Simulation summary

Cu(001) on Sc2Si2O7(110) (thortveitite structure) | r²SCAN+rVV10 | interface distance d_int: 1.97 angstrom
MgAg/3C-SiC(001) interface | r²SCAN | interface energy: 1.96 J m⁻²